| formula | symmetry | system | theory | result |
|---|---|---|---|---|
| strontium rhodium phosphide (SrRhP) | P6₃/mmc, hexagonal | - | vdW-DF3-opt2 | electronic density of states near the Fermi level (within about 0.2 eV) 0.861 states/eV per atom |
| ScGeSe₃ | Cmc2₁, orthorhombic | -0.5% biaxial strain in the (010) plane | OFR2 | electronic density of states near the Fermi level (within about 0.2 eV) 0.255 states/eV per atom |
| titanium aluminum carbide (TiAlC₂) | P3m1, trigonal | on the lattice of WAlC2 | optB88-vdW | electronic density of states near the Fermi level (within about 0.2 eV) 1.129 states/eV per atom; Fermi velocity averaged over the Fermi surface 1.725 10⁵ m/s; highest spin moment of any atom 0.000 μB |
| Ru-Pt compound Ru₃Pt | Pm-3m, cubic | on the lattice of Fe3Pt | r2SCAN | electronic density of states near the Fermi level (within about 0.2 eV) 0.883 states/eV per atom; Fermi velocity averaged over the Fermi surface 6.840 10⁵ m/s |